Calculated properties

r2SCAN gives the (11-1) facet of cesium aluminum oxide (Cs₃AlO₃) (C2/m, monoclinic) a surface energy γ of 0.2 J/m2.

r²SCAN+rVV10 predicts that the (10-3) facet of potassium lanthanum indium telluride (KLa₄InTe₄) (P2/m, monoclinic) has a surface energy γ of 0.6 J/m2.

r2SCAN predicts that PdPt4SiSb (P4/mmm) has a Wulff-shape surface energy Σγ_hkl A_hkl/ΣA_hkl of 1.32 J/m2, an area fraction of the dominant facet family in the Wulff shape of 28 %, a degree of flatness of the equilibrium particle shape of 1.34, an elongation of the Wulff shape of 1, a particle sphericity from the Wulff construction of 0.95 and a ΔEf (5 nm particle) of -0.335 eV/atom.

r2SCAN gives ordered Rb₀.₅Li₀.₅MnAs (P4/nmm, tetragonal) a total magnetic moment per atom of 0.0 μB/atom.

r2SCAN predicts that Nb₃Pd₂Se₂S₄ (R3m, rhombohedral) has a max. atomic moment of 0.06 μ_B, a magnetisation μ0M of 0.01 T and an abs(P(EF)) of 1 %.

PBEsol gives the (001) facet of strontium magnesium cadmium phosphide (SrMgCdP₂) (Cm, monoclinic) a surface energy γ of 0.7 J/m2.

r2SCAN gives the (110) surface of Pa3Pt (Pnma) a work function Φ of 3.6 eV.

r2SCAN gives the Pt-In compound Pt₄In (Cmmm, orthorhombic) an E_form of -0.3 eV/atom.